Formula & Symmetry & Case & Theory & Remark & Result \\
\hline
MgRh3In2 & P-3m1 & (10-10) surface, 15.5 Å film & HSE03 & - & density of electronic states g(E) within roughly 0.2 eV on either side of the Fermi level 0.318 states/eV per atom \\
ordered Hf0.5Zr0.5N & Pmmn & (010) surface, 9.0 Å thick film & PBEsol & doubtful & density of electronic states g(E) within roughly 0.2 eV on either side of the Fermi level 0.394 states/eV per atom \\
ordered Hf0.4Zr0.6C & C2/m & (100) surface, 4.7 Å thick film & r2SCAN & - & density of electronic states g(E) within roughly 0.2 eV on either side of the Fermi level 0.820 states/eV per atom \\
Ca3IrSn3 & C2/m & (001) surface, 14.3 Å film & HSE06 & - & density of electronic states g(E) within roughly 0.2 eV on either side of the Fermi level 0.471 states/eV per atom \\
SnInCu & R-3m & (11-20) surface, 8.9 Å thick film & vdW-DF-cx & - & density of electronic states g(E) within roughly 0.2 eV on either side of the Fermi level 0.345 states/eV per atom \\
AlMn2Si & I4/mmm & - & HISS & - & density of electronic states g(E) within roughly 0.2 eV on either side of the Fermi level 0.310 states/eV per atom; spin polarisation in the vicinity of the Fermi level -48.35 %; maximum local spin moment 3.449 μ_B \\
SnRuSe & - & (010) thin film, around 9 Å in thickness, indices relative to the ordered structure's axes, outermost Se exchanged for Te & PBEsol & - & density of electronic states g(E) within roughly 0.2 eV on either side of the Fermi level 0.660 states/eV per atom \\
Fe3Al2Si & P63/mmc & (10-10) surface, 8.3 Å film & r2SCAN+rVV10 & - & density of electronic states g(E) within roughly 0.2 eV on either side of the Fermi level 0.468 states/eV per atom; spin polarisation in the vicinity of the Fermi level -41.38 %; maximum local spin moment 2.636 μ_B \\
ReUB4 & Cmmm & (010) surface, 4.6 Å thick film & N12 & - & density of electronic states g(E) within roughly 0.2 eV on either side of the Fermi level 0.827 states/eV per atom \\
PdCo & P-6m2 & (11-20) surface, 6.6 Å thick film & PBEsol & - & density of electronic states g(E) within roughly 0.2 eV on either side of the Fermi level 1.168 states/eV per atom; spin polarisation in the vicinity of the Fermi level -72.14 %; maximum local spin moment 2.084 μ_B \\
Rh5VTi6 & Cmmm & (010) surface, 12.9 Å thick film & r2SCAN & - & density of electronic states g(E) within roughly 0.2 eV on either side of the Fermi level 0.799 states/eV per atom \\
Hf2Pd3Ag & P4mm & (110) surface, 7.3 Å film & PBEsol & - & density of electronic states g(E) within roughly 0.2 eV on either side of the Fermi level 0.558 states/eV per atom \\